Q: What does PBEsol on HSE06 geometries give for C on O's site next to Y on Hf's site in HfO2 (Pca21) (charge 0, spin 1/2, on the O site with 4 Hf at a mean 2.18 Å, about C1 symmetry, nucleus: Y with 7 O at 2.16 to 3.00 Å and 1 C at 2.59 Å, part of the defect, 2.59 Å from the atom with the most spin) (remark: the electron may be partly the host's own; the isotropic part lacks core polarization)?
A: The isotropic ⁸⁹Y hyperfine coupling a is -8.39 MHz and the axial ⁸⁹Y hyperfine coupling b (A∥ = a + 2b) is -2.81 MHz.

Q: What does r²SCAN give for a freestanding (111) thin film (t = 0.78 nm) of AlOs (Pm-3m) (9 atomic planes, both outermost planes Al, [10-1] transport at 300 K) (remark: not checked against measurements)?
A: The ballistic conductance per width (Fermi level shifted by -0.2 eV) is 8.22 G₀/nm, the ballistic conductance per width (Fermi level shifted by -0.1 eV) is 6.46 G₀/nm, the ballistic conductance per width (Fermi level shifted by +0.1 eV) is 7.77 G₀/nm and the ballistic conductance per width (Fermi level shifted by +0.2 eV) is 7.42 G₀/nm.

Task: estimate the r2SCAN molecular dynamics result for one impact of a neutral 15 eV Ar atom on Si(100)-(2×1) with H-saturated dimers (1 H on each dimer Si) (incident at 0° to the surface normal, trajectory 1.92 Å and 0.14 Å from two Si atoms at depths of 1.2 Å and 2.5 Å below the top respectively, 0 K slab, snapshot at peak projectile force) (remark: one trajectory, not a mean).
Answer: force on the projectile 11.4 eV/Å, distance from the projectile to the nearest Si atom 1.85 Å, depth of the projectile (below the host's highest atom, negative above it) 0.81 Å and kinetic energy of the projectile 3.31 eV

Q: What does PBE0-D3(BJ)/SMD//B3LYP-D4 give for H3PO4-promoted hydrolysis of the boron–nitrogen bond of B(NH2)(OH)-NHB(NH2)2, a cluster model of BN, in water (3 extra explicit H2O, [etchant] = 1 M, associative pathway) (remark: this method missed its lab check)?
A: The Gibbs energy of the product complex relative to the separated reactants (25 °C) is -58.8 kJ/mol.